First-principles data

Compound	Symmetry	System	Functional	Remark	Result
amorphous In-Ga-Zn oxide (In:Ga:Zn = 1:1:4)	-	O atom (bonded to 1 In and 3 Zn; 3.66 Å from the defect) at an O vacancy (charge 0; the missing O was bonded to 4 Zn; nearest metals Zn at 1.7 Å, Zn at 1.8 Å, Zn at 2.0 Å, Zn at 2.1 Å and Zn at 2.8 Å)	LAK on r2SCAN geometries	such values missed their lab check; a learned potential made the glass; the sign means little, as η is near 1	¹⁷O quadrupolar coupling constant C_Q -1.79 MHz
the aqueous cleavage of the Si-N bond of Si(NH2)3-N(SiH3)2 (a cluster model of silicon nitride) by H2PO4⁻	-	3 further explicit waters, etchant at 1 mol/L, associative path	r2SCAN-D4/SMD//B3LYP-D4	this method missed its lab check	G(product complex) − G(separated reactants) at 25 °C -75.9 kJ mol⁻¹
H interstitial in low-density amorphous InGaZnO4 (5.53 g/cm³)	-	charge +1, as a hydroxyl whose O is bonded to Ga at 1.86 Å, Ga at 1.90 Å, with the next O 1.51 Å from H	r²SCAN	a learned potential made the glass; this method's wavenumbers just missed their lab check	harmonic O–H bond-stretching wavenumber 2430 1/cm; O–H distance 1.033 Å; q_Bader(H) 0.63 e
Sc at the [1-10]-tilt Σ11 (113) symmetric grain boundary in fcc Cu	-	substituting for Cu, 1.18 solute atoms per nm²	LAK + Landauer transport	the same calculation in r2SCAN missed its lab check on pure metals' clean boundaries; may not be converged	impurity-induced excess boundary resistance (resistance × area) 0.0974 fΩ m²; resistance–area product (RA) 0.164 fΩ m²; 1 − T̄ (T̄ = mean electron transmission probability) 15.7 %; Landauer conductance per unit cross-sectional area 0.9547 ×10¹⁵ S/m²
substrate-free HfO2 film with a thickness of 6 cation layers, cut parallel to the (001) plane of the polar Pca21 crystal	-	polar axis c, in-plane lattice relaxed, with areas as cut, with 1 × (OH⁻ added on the positive face and H⁺ added on the negative face) per 26 Å² cell	one-shot HSE06 on r2SCAN+rVV10 orbitals and geometries	this method missed its lab check; sensitive to the arrangement of H; the k-mesh can miss a band edge	depth of the bulk valence band maximum below the vacuum level of the positive polar face 7.63 eV; bulk-referenced ionization potential of the negatively polarized surface 7.50 eV
N atom transfer from adsorbed CH3C(CH2)(CH3)N to the Si-terminated Mo3Si(110) surface, leaving CH3C(CH2)CH3*	-	-	harmonic transition-state theory on rev-vdW-DF2	this method missed its lab check on barriers	log10 of the forward rate constant in s⁻¹ at 200 °C 2.9; log10 of the forward rate constant in s⁻¹ at 300 °C 4.9; log10 of the forward rate constant in s⁻¹ at 400 °C 6.3; lg(k_rev/s⁻¹) at 300 °C, site-normalised, unit coverages 11.2
polar Pca2₁ HfO2 with cation-site fractions of 12.5% Gd and 12.5% Ta	-	stress-free, one quasi-random Hf24Gd4Ta4O64 cell	HSE	not checked against measurements; 4f levels left out	computed band gap (counting any defect levels) 5.29 eV
non-crystalline In–Ga–Zn oxide with [In]:[Ga]:[Zn] = 5:1:6	-	In atom (bonded to 6 O; 3.72 Å from the defect) at an O vacancy holding one H (charge -1; as H on metal; the missing O was bonded to 4 In; nearest metals In at 1.7 Å, In at 2.2 Å, In at 2.3 Å, In at 2.6 Å and In at 3.7 Å)	r²SCAN	not checked against measurements; a learned potential made the glass; it may ionize in a larger cell; metals trap two of the electrons, and in HSE06 such forms are almost never as stable as charge +1; without the cell's charged background, about 0.2 eV higher per unit of positive charge; with the core hole its sign may differ	ΔEB(In 1s, initial state) with respect to the pristine-film In average -0.42 eV; change in the atom's initial-state In 1s binding energy on introducing the defect -0.10 eV
gas-phase dissociation HfH(iPr)3 → HfH(iPr)2 + iPr	-	-	PBE0-D3(BJ)//ωB97X-D3(BJ)	not checked against measurements	bond dissociation energy D_0 3.08 eV
H-containing amorphous SiOCN (11 at.% H, simulated as Si40O40N18C10H14)	-	reaction Si-O + HF → Si-F + H-O of one molecule with one Si-O bond, at one 1.63 Å bond picked as typical, with the attacked Si bonded to 2 O, 1 N and 1 C, and the leaving O to 2 Si at an angle of 126° to the bond, with the molecule beside it, before it reacts	r2SCAN+rVV10	the glass is a bond-switching model	net atomic charge on the attacked Si (Bader) 3.05 e; Bader effective charge of the departing O atom -1.64 e; Bader charge of the molecule-derived F -0.81 e; partial charge (Bader) on the transferred H 0.75 e
bare W(110)	-	reaction SiH2I2 → SiHI* + H* + I* (in which further bonds part too), 1.13 nm² cell, gas at 10 Pa	transition-state theory on r2SCAN+rVV10	this method missed its lab check on sticking probabilities; a lower, reacted state exists; an upper limit; no saddle was found	log10 of the reaction probability at 250 °C 0.0
reaction Ni(iPr-amd)* → Ni(CH3CH(CH3)NC(CH2)NCH(CH3)CH3)* + H* on Si-terminated NiSi2(111)	-	iPr-amd: N,N'-diisopropylacetamidinate	harmonic transition-state theory on RPBE//rev-vdW-DF2	the barrier may be too low, as DFT didn't follow the whole path	log10 of the forward rate constant in s⁻¹ at 200 °C -3.6; log10 of the forward rate constant in s⁻¹ at 300 °C -0.7; log10 of the forward rate constant in s⁻¹ at 400 °C 1.2; lg(k_rev/s⁻¹) at 300 °C, site-normalised, unit coverages 6.9
a-SiOₓ (x = 1.5, Si44O66 model)	-	one H2 molecule	r2SCAN+rVV10	not checked against measurements; the glass is a bond-switching model	solution energy at the most stable site (relative to the free gas, negative if bound, median of 5 cells) -0.14 eV; median of the minimum-energy-site solution energies of 5 cells (ZPVE included, free gas as reference, negative means bound) -0.09 eV
wurtzite AlN	P63mc, hexagonal	O substituting for N (O_N), charge +1, no free-carrier scattering, averaged over directions	HSE06 (partly with r2SCAN force constants) + T-matrix and Boltzmann transport	the same calculation in r2SCAN missed its lab check on dopants that give free carriers; the defect's scattering is probably a little low	defect concentration for a 10% reduction in lattice thermal conductivity at 300 K 6.7e+19 cm^-3
aqueous conversion of [WO2(H3SiO4)(OH)(H2O)2] (octahedral, singlet, ligand bound by 1 O, protonated at O ×3) to [WO(H3SiO4)(OH)3(H2O)] (octahedral, singlet, ligand bound by 1 O, protonated at O ×3)	-	balanced by liquid water; ligand, in any protonation state: silicate	ωB97M-V/SMD//B3LYP-D4 with 12 explicit outer waters and a learned potential's vibrations	not checked against measurements; unsure by about 10 kJ/mol	standard free energy change ΔG° at 25 °C 5.0 kJ mol⁻¹
wurtzite GaN	P63mc, hexagonal	interstitial Li (Li_i), charge +1, atom: Ga with 4 N at 1.89 to 2.01 Å and 1 Li at 2.32 Å, 2.3 Å from the defect	HSE06 ΔSCF on r2SCAN geometries	such values missed their lab check, which had only other elements	binding-energy shift of the Ga 2p photoemission peak from its position in the defect-free material 0.65 eV